| Crystal | Space group | Method | rms displacement of Ni along the a axis at 298 K [Å] | Root-mean-square displacement of nickel atoms along b at 298 K [Å] | rms vibrational amplitude of nickel in the c direction at 298 K [Å] | rms displacement of Si along the a axis at 298 K [Å] | Root-mean-square displacement of silicon atoms along b at 298 K [Å] | rms vibrational amplitude of silicon in the c direction at 298 K [Å] |
|---|---|---|---|---|---|---|---|---|
| NiSiO3 | C2/c | r2SCAN+U | 0.075 | 0.074 | 0.066 | 0.062 | 0.069 | 0.062 |